Calculated properties

## ZrHf<sub>2</sub>Y (#25), W<sub>Hf</sub> (next to 6 Hf, 2 Y and 4 Zr), with 6.25% tungsten
PBEsol results
density of states within about 0.4 eV of the Fermi level: 0.991 states/eV per atom

## orthorhombic palladium diselenide, Se<sub>Pd</sub><sup>0</sup>, periodic cell with 24 atoms
rVV10 results
remark: doubtful: the average over energy may be far from the value at the Fermi level itself, and can even change the other way
density of states within about 0.4 eV of the Fermi level: 0.563 states/eV per atom

## brookite (titania), (010) face, slab thickness = 13.8 Å
PBE results
calculated band gap: 2.29 eV
expt.: bulk TiO2 (brookite, Pbca): band gap 3.1 eV

## ordered WS<sub>1.5</sub>Se<sub>0.5</sub> (#11)
PBE+D3(BJ) results
volume: 18.0 Å³ per atom

## ordered CdTe<sub>0.5</sub>Se<sub>0.5</sub> (#115)
LDA results
bulk modulus: 52 GPa

## GeAlAsSe (110) surface (#123), slab thickness = 13.7 Å
PBE results
mean distance to the nearest neighbour: 2.638 Å
distance between the film's outermost nuclei: 11.13 Å
shortest distance between two atoms: 2.531 Å

## ordered GaSb<sub>0.25</sub>As<sub>0.75</sub> (#215)
PBE results
remark: doubtful: it includes the strain energy of another functional's geometry
energy of mixing from GaAs and GaSb in the F-43m structure: 21.97 meV/atom

## EuZn2As2 (P-3m1)
PBE+D3(BJ)+U results
remark: doubtful
density of states within about 0.4 eV of the Fermi level: 0.047 states/eV per atom
spin polarisation near the Fermi level: 58.60 %